DFT results

1. Cs2PoBrCl5 [I4mm], +1% biaxial strain in the (100) plane: DD-r2SCANH calculated Eg 5.2 eV
2. Sc2Te3 [R-3c]: TPSSh calculated Eg 1.0 eV